Simulation summary

TmMnGe (space group P-62m) was studied in r²SCAN, where its density ρ equals 8.61 g/cm3, its energy relative to competing phases equals 13 meV/atom and its DOS at the Fermi level equals 0.71 per eV per atom. tetragonal Zr2Co2In (space group #127) was studied in r²SCAN, where its density ρ equals 7.91 g/cm3, its energy relative to competing phases equals 1 meV/atom, its cohesive energy equals 4.99 eV/atom and its DOS at the Fermi level equals 0.74 per eV per atom. trigonal Hf2N2S (space group #164) was studied in r²SCAN, where its density ρ equals 9.73 g/cm3, its energy relative to competing phases equals 15 meV/atom and its cohesive energy equals 7.03 eV/atom. Within r²SCAN, Sr2AuSb (space group Fm-3m) is found to have a density ρ of 6.69 g/cm3 and a cohesive energy of 3.46 eV/atom. Within r²SCAN, rhombohedral Ca3RuO6 (space group #148) is found to have a density ρ of 3.86 g/cm3, an energy relative to competing phases of 10 meV/atom, a cohesive energy of 5.37 eV/atom and a DOS at the Fermi level of 0.48 per eV per atom. Within r²SCAN+rVV10, Cs2LiYBr6 (space group Fm-3m) is found to have a density ρ of 4.24 g/cm3, an energy relative to competing phases of -16 meV/atom and a cohesive energy of 3.74 eV/atom. Experiment gives Cs2LiYBr6 (elpasolite, Fm-3m) a density of 4.15 g/cm³ (single crystal, Ce-doped). Within r²SCAN, monoclinic Ca4PI5 (space group #12) is found to have a density ρ of 3.79 g/cm3, an energy relative to competing phases of 10 meV/atom and a cohesive energy of 3.58 eV/atom. triclinic Ti2V2O7 (space group #2) was studied in r²SCAN+U, where its density ρ equals 4.46 g/cm3 and its energy relative to competing phases equals 0 meV/atom. zabuyelite (Li2CO3) (space group C2/c) was studied in r²SCAN, where its density ρ equals 2.12 g/cm3, its energy relative to competing phases equals -230 meV/atom and its cohesive energy equals 5.24 eV/atom. In the lab, Li2CO3 (C2/c) shows a density of 2.11 g/cm³ (273 K). Within r²SCAN, cubic Y3Ni6Al2 (space group #229) is found to have a density ρ of 6.38 g/cm3, an energy relative to competing phases of -14 meV/atom, a cohesive energy of 4.84 eV/atom and a DOS at the Fermi level of 0.55 per eV per atom. V5Te4 (space group C2/m) (no spin) was studied in r²SCAN, where its density ρ equals 6.78 g/cm3, its cohesive energy equals 4.00 eV/atom and its DOS at the Fermi level equals 0.964 per eV per atom. Within r²SCAN, orthorhombic ZrSnTe4 (space group #36) is found to have a density ρ of 5.92 g/cm3, an energy relative to competing phases of -5 meV/atom and a cohesive energy of 3.64 eV/atom.